Task: estimate the r2SCAN+rVV10 result for ZrTe (P-6m2).
Answer: formation energy per atom -1.1 eV per atom

Task: estimate the r2SCAN result for Li2Ca2MgTl5 (P4/mbm).
Answer: formation energy per atom -0.3 eV per atom